Computed values

MACE-MPA-0 (machine-learned potential) run on L11 PtPd finished: lowest optical-branch frequency at the BZ center (negative for an imaginary mode) = 91.86 cm⁻¹
r²SCAN+D3(BJ) run on NaAlP2SeS5 in P1 finished: calculated E_g = 2.89 eV
PET-OMat-S (machine-learned potential) run on In₂Te₃ (indium(III) telluride) in I4₁md, No. 109 finished: lowest optical-branch frequency at the BZ center (negative for an imaginary mode) = 27.48 cm⁻¹
DFT-LDA run on Sn₂Zn₃O₅ in R3m, No. 160 (remark: doubtful: it includes the strain energy of another functional's geometry) finished: formation enthalpy = -1.43 eV/atom
r²SCAN run on YScIn2N4 in P4mm finished: formation enthalpy = -1.00 eV/atom
GGA-PBEsol run on Li₂SiO₃ (lithium metasilicate) in Cmc2₁, No. 36 finished: lowest optical-branch frequency at the BZ center (negative for an imaginary mode) = 202.6 cm⁻¹, mean κ_lat (T = 300 K) = 12.28 W/(m K), Tr(κ_L)/3 at 300 K with zero isotopic mass variance = 12.41 W/(m K)
HSE run on WSi in P2₁3, No. 198 finished: V/N = 14.3 Å³ per atom
GFN1-xTB (tight binding) run on Sn₅Ge₃Si₂ in R3m, No. 160 finished: V/N = 28.3 Å³ per atom
GGA-PBEsol run on MgCdSn2O6 in R3 finished: harmonic average of the effective mass of holes over crystal directions = 1.891 m₀, arithmetic mean of the Voigt and Reuss shear moduli = 77.49 GPa, Hill Young's modulus E_H = 201.3 GPa, single-crystal elastic constant C11 = 290.7 GPa, single-crystal elastic constant C12 = 131.2 GPa
HSE run on Re₃Ga in Fm3̄m, No. 225, in the Mn₃Ga lattice finished: calculated E_g = 0.00 eV
PET-OMat-S (machine-learned potential) run on HfTaNbC3 in P-3m1 finished: V/N = 11.7 Å³ per atom
GGA-PBEsol run on AlAs (aluminum arsenide) in P4₂/mnm, No. 136 finished: compression modulus = 66 GPa [observed: AlAs (zincblende, F-43m): bulk modulus 77 GPa]